DFT (PBEsol) run on Bi2O3 (bismuth sesquioxide) in P-4b2 finished: formation energy = -0.97 eV per atom; vs measured: Bi2O3 (monoclinic, P21/c): formation enthalpy -574 kJ/mol (298 K)
DFT (PBE) run on Be12V in I4/mmm (remark: doubtful: it includes the strain energy of another functional's geometry) finished: formation energy = -0.10 eV per atom
rVV10 run on Bi6TeSe5 in P3m1 (remark: doubtful: it includes the strain energy of another functional's geometry) finished: formation energy = -0.28 eV per atom
TPSS run on NiPtSe2 in P-3m1 (remark: doubtful: it includes the strain energy of another functional's geometry) finished: formation energy = -0.08 eV per atom
AM05 run on MnPtCo2Ni4 in Pmm2 (remark: doubtful: it includes the strain energy of another functional's geometry) finished: formation energy = -0.01 eV per atom
MS2 run on SnReTe4 in P2/m (remark: doubtful: it includes the strain energy of another functional's geometry) finished: formation energy = 0.02 eV per atom
MS2 run on monoclinic HfO2 in P21/c (remark: doubtful: it includes the strain energy of another functional's geometry) finished: formation energy = -3.53 eV per atom; vs measured: formation enthalpy -1145 kJ/mol (monoclinic)
r2SCAN meta-GGA run on BiSb (bismuth antimonide) in Pm-3m finished: formation energy = 0.29 eV per atom
optB88-vdW run on ScGaAs2 in R-3m finished: formation energy = -0.55 eV per atom
DFT (PBEsol) run on Mg2ZrTiO6 in P4/mmm finished: formation energy = -2.58 eV per atom
r2SCAN meta-GGA run on CsTlGe2Cl6 in P4/mmm (remark: doubtful: it includes the strain energy of another functional's geometry) finished: formation energy = -1.25 eV per atom
PET-OMat-S (machine-learned potential) run on Zr3Ta3C4 in P3m1 finished: formation energy = -0.57 eV per atom
DFT (PBEsol) run on PdPt2Ni3Si6 in P4mm finished: formation energy = -0.56 eV per atom
r2SCAN meta-GGA run on Mo3NbC3Si in Immm finished: formation energy = 0.29 eV per atom
r2SCAN meta-GGA run on InGaPAs in C2, chemically ordered, C2 (remark: doubtful: it includes the strain energy of another functional's geometry) finished: formation energy = -0.40 eV per atom
DFT (PBEsol) run on Co2PtAl4 in Cm finished: formation energy = -0.54 eV per atom
r²SCAN+SOC run on ScIn2BN4 in P3m1 finished: formation energy = -0.39 eV per atom
r2SCAN meta-GGA run on KSrNbPO6 in F-43m finished: formation energy = -2.50 eV per atom
DFT (PBE) run on PdInSn in P3m1 finished: formation energy = -0.27 eV per atom
MACE-MPA-0 (machine-learned potential) run on Pt3Pd5Si4 in P3m1 finished: formation energy = -0.60 eV per atom
r2SCAN meta-GGA run on Mn3Co2Ni in P4/mmm (remark: doubtful: it includes the strain energy of another functional's geometry) finished: formation energy = -0.22 eV per atom
DFT-LDA run on Ge7Sn in R3 finished: formation energy = 0.12 eV per atom
SevenNet-0 (machine-learned potential) run on Ga3AlAs2P2 in Cm finished: formation energy = -0.45 eV per atom
MACE-MPA-0 (machine-learned potential) run on Pb2ZrSnO6 in Amm2 finished: formation energy = -2.06 eV per atom
PET-MAD-S 1.6 (machine-learned potential) run on Ga2BAsSb2 in I-4m2 finished: formation energy = 0.41 eV per atom
r2SCAN meta-GGA run on Sc3In2N5 in I4/mmm (remark: doubtful: it includes the strain energy of another functional's geometry) finished: formation energy = -1.26 eV per atom
r2SCAN meta-GGA run on CoAl2 in I4/mmm finished: formation energy = -0.37 eV per atom
PBE+U run on Li3VP2O8 in C2/m finished: formation energy = -2.73 eV per atom
SevenNet-0 (machine-learned potential) run on MoHfCN in I-4m2 finished: formation energy = -0.78 eV per atom
DFT (PBEsol) run on Cd2HgZn3Te6 in P3m1, P3m1-ordered, unlike-pair fraction 30% finished: formation energy = -0.32 eV per atom
DFT (PBEsol) run on scheelite-type hafnium germanate (remark: doubtful: it includes the strain energy of another functional's geometry) finished: formation energy = -2.71 eV per atom
PET-MAD-S 1.6+D3(BJ) (machine-learned potential) run on KLiSb2F12 in R-3m finished: formation energy = -2.74 eV per atom